HSE06@PBE gives the trigonal InAlN2 (11-20) surface in P3m1 (9.9 Å slab) an electron affinity of 3.98 eV. HSE06 gives a (110) surface slab of CuCl (t ≈ 9 Å, outermost Cl atoms replaced with I) an electron affinity of 3.42 eV. PBE gives the monoclinic InGa2Al2As5 (010) surface in Cm (4.1 Å slab) an electron affinity of 3.62 eV. r²SCAN predicts that the diamond-cubic Ge (001) surface (H-terminated 7.2 Å slab) has an electron affinity of 3.22 eV.